Calculated properties

* clean NiSi(010) slab (Miller indices referred to the Pnma cell with b shortest), surface Ni atom (bonded to 4 Si, and to Si of the adsorbate; level with the adsorbate-free surface's top heavy atom) beside reacted SiCl2 (split into ClSi (on Ni and Si) and Cl (on Si)), adsorbed at a surface density of 0.89 × 10¹⁴ per cm²: RPBE ΔSCF on r²SCAN+rVV10 geometries (remark: its lab check passed, but had no case like this; the thin slab distorts; the surface is metastable, as it has a lower form; its calibration, in a metal, may not carry over; other products may be lower) Ni 2p3/2 core-level binding energy (CLBE, Fermi-level reference, aligned to one measured peak) 853.26 eV
* clean (110)-oriented NiAl surface, surface Ni atom (bonded to 6 Al and 4 Ni, and to Cl of the adsorbate; 0.2 Å below the adsorbate-free surface's top heavy atom; one of 2 alike) beside reacted SnCl4 (split into Cl3Sn (on Al and Ni) and Cl (on Al and Ni)), adsorbed at a surface density of 1.08 × 10¹⁴ per cm²: PBEsol ΔSCF on r²SCAN+rVV10 geometries (remark: its lab check passed, but had no case like this; other products may be lower) Ni 2p3/2 core-level binding energy (CLBE, Fermi-level reference, aligned to one measured peak) 852.45 eV, Ni 2p3/2 CLS relative to the substrate component -0.42 eV